WC gives Cu4Zn2SiGeS8 (Amm2) a theoretical bandgap energy of 0.64 eV. SOGGA predicts that a (100) slab of Rb₂MgHF₃ (t_film ≈ 10 Å, surface ∥ parent {100}_tet, K replacing the outermost Rb) has a theoretical bandgap energy of 3.96 eV. OFR2 predicts that Ba3Sr3SnGeO2 (R-3m) has a theoretical bandgap energy of 0.00 eV. DFT (r2SCAN) predicts that a (100) slab of YRh₂B₂C (I4/mmm) (3.7 Å thick film) has a theoretical bandgap energy of 0.00 eV. hybrid DFT (HSE06) gives Cs₂As₂P (Fmmm) a theoretical bandgap energy of 1.13 eV. DFT (r2SCAN) predicts that a (100) slab of La₃Pd₂Si₂N₃ (I4/mmm) (5.8 Å thick film) has a theoretical bandgap energy of 0.00 eV. hybrid DFT (HSE06) gives a (100) film of V3Rh7 (about 13 Å thick ({110} on the underlying cubic axes)) a theoretical bandgap energy of 0.00 eV. hybrid DFT (HSE06) gives a (110) slab of CoPtNi₂ (P4mm) (7.4 Å thick film) a theoretical bandgap energy of 0.00 eV. hybrid DFT (HSE06) predicts that Ge2TeS6 (C2/m) has a theoretical bandgap energy of 0.53 eV. DFT (PBEsol) gives BeHg₂ZnSeTe₃ (Pm) a theoretical bandgap energy of 0.25 eV. HISS gives a (101̄0) slab of La₆IrSn₂ (P6̄2m) (14.7 Å thick film) a theoretical bandgap energy of 0.00 eV. DFT (r2SCAN) gives MnIr₃Al₂ (P3̄m1) a theoretical bandgap energy of 0.00 eV.